Calculations on a surface O atom (bonded to Si, and to Si of the adsorbate; 0.1 Å above the adsorbate-free surface's top heavy atom) beside the adsorbed product of the step O-SiMe2(NMe2)* + H → O-SiMe2* + HNMe2 (earlier: SiMe2(NMe2)2 binds at O-H and loses NMe2 as HNMe2) on α-cristobalite SiO2(101) with 4.9 Q³ silanols/nm² (adsorption density 0.61 nm⁻²) with r²SCAN on r²SCAN+rVV10 geometries (remark: the product may have lower forms) yield a Bader charge of O (ground state) of -1.63 e and a Bader charge of O (with the core hole, counting its charge) of -0.92 e.